1. Co2Ni8Zn in C2/m, (100) surface, 18.2 Å film: DFT (PBEsol) E_vac − EF 4.56 eV
2. tetragonal BaCa₃Pd in I4mm: DFT (PBEsol) elastic stiffness constant C44 9.43 GPa, νH 0.258, longitudinal sound velocity vl (polycrystalline) 3.272 km/s, vt (polycrystal) 1.869 km/s, θD from the mean sound velocity 184.3 K
3. tetragonal HfGeO₄ in P4̄2₁m, Sb_Ge center, 1 out of 4: PET-MAD-S 1.6+D3(BJ) (machine-learned potential) ΔE_sub 1.44 eV
4. YHOS in P21/m, (010) surface, 7.7 Å film: r2SCAN meta-GGA IP 5.20 eV
5. tetragonal GeS₂ in I4̄2d: mBJ calculated largest Eg near the Fermi energy 3.584 eV, calculated E_LUMO − E_HOMO 3.584 eV; vs measured: GeS2 (amorphous): optical gap = 3.15 eV
6. monoclinic CsRbCd₈P₄Bi₂ in C2/m: vdW-DF-cx calculated band-gap energy 0.00 eV
7. NaFeO6I in P312, (11-20) surface, 7.5 Å film: HISS calculated band-gap energy 0.45 eV
8. tetragonal NiHfAs₂ in P4/nmm, (100) surface, film 9.5 angstroms in thickness: r2SCAN meta-GGA E_surf 1.28 J/m^2
9. hexagonal AsSeCl in P6₃mc, two-dimensional structure, 1 layer thick: r²SCAN+D3(BJ) energy of cleavage 0.31 J/m^2
10. rhombohedral Ta₃C₂ in R3̄m, (112̄0) surface, film 7.8 angstroms in thickness: r2SCAN meta-GGA density of electronic states g(E) within roughly 0.2 eV on either side of the Fermi level 0.607 states/eV per atom
11. Sc2Zn2O5 in P-3m1, (10-10) surface, 5.5 Å film: HISS calculated smallest direct gap 4.523 eV
12. hexagonal BaPt₂Au₃ in P6/mmm, V_Pt⁰ center, 36-atom supercell: AM05 density of electronic states g(E) within roughly 0.4 eV on either side of the Fermi level 0.401 states/eV per atom
13. Ra2Sn in Fm-3m, (111) surface, 4.9 Å film: DFT (PBEsol) E_surf 0.30 J/m^2
14. tetragonal Ba₂YO₃F in P4/nmm, (100) surface, film 4.3 angstroms in thickness: HSE06 hybrid DFT calculated smallest direct gap 3.752 eV
15. Ti4NiZn in P4/mmm, (110) surface, 8.4 Å film: r²SCAN+rVV10 density of electronic states g(E) within roughly 0.2 eV on either side of the Fermi level 0.825 states/eV per atom, maximum spin magnetic moment on a single atom 1.132 μB
16. Y2Sc2Ge2N in I4/mmm, (100) surface, 10.6 Å film: r²SCAN+SOC (remark: doubtful: it includes the strain energy of another functional's geometry) E_surf 1.48 J/m^2
17. monoclinic Al₂TeSeS₃ in Cm: PBEsol+D3 electron effective mass m* 0.24 m_e
18. orthorhombic KGeNO in Pca2₁, (100) surface, film 8.6 angstroms in thickness: r²SCAN+rVV10 EA 2.25 eV
19. hexagonal Ca₂Au₃Zn₆ in P6̄2m, (101̄0) surface, film 19.8 angstroms in thickness: HSE06 hybrid DFT (remark: doubtful) density of electronic states g(E) within roughly 0.2 eV on either side of the Fermi level 0.329 states/eV per atom
20. monoclinic La₈AsP₂NS₃ in C2/m: r2SCAN meta-GGA formation energy per atom -1.90 eV per atom
21. HfZrAuAg in P4mm, (110) surface, 4.9 Å film: HSE06 hybrid DFT calculated band-gap energy 0.00 eV
22. monoclinic Mg₂Pd₄Sn₃ in C2/m: HSE12 calculated band-gap energy 0.00 eV
23. ScInAl4N6 in Cm: DFT-LDA hole conductivity effective mass (directional harmonic mean) 1.119 m_e
24. tetragonal CaZnIn₅ in P4/mmm: r2SCAN meta-GGA density of electronic states g(E) within roughly 0.4 eV on either side of the Fermi level 0.390 states/eV per atom
25. TaNbMo5P7 in P3m1, neutral P interstitial, 42-atom cell: r²SCAN-L density of electronic states g(E) within roughly 0.4 eV on either side of the Fermi level 0.476 states/eV per atom
26. hexagonal Mg₇Ga₄ in P6̄m2, Pb_Ga center (11-fold site), 1 out of 12: HSE06 hybrid DFT ΔE_sub 0.33 eV
27. monoclinic LiBaGaP₂ in C2/m, (100) surface, film 10.8 angstroms in thickness: r²SCAN+D3(BJ)-ATM IP 3.35 eV
28. tetragonal Ba₂ZnGa₄Ge₃ in P4̄m2, Ge_Ga⁰ center (site 3 of 3), 30-atom simulation cell, with respect to the elemental phases: MACE-MPA-0 (machine-learned potential) energy of formation 0.24 eV
29. tetragonal PtNiCu₂ in P4mm: DFT (PBEsol) bulk modulus K 207 GPa
30. Rb in I4/mmm, (001) surface, 10.7 Å film: r²SCAN+SOC (remark: doubtful) density of electronic states g(E) within roughly 0.2 eV on either side of the Fermi level 1.104 states/eV per atom
31. LaScPd₂Ga₂, film with its surfaces parallel to the (101̄0) planes, about 12 Å thick, with zinc in place of the outermost gallium: HISS calculated band-gap energy 0.00 eV
32. Bi₅SbSe₃Te₆, Se_Te⁰ center (site 4 of 6) in a sheet, 30-atom supercell: r2SCAN meta-GGA (remark: doubtful) IP 5.68 eV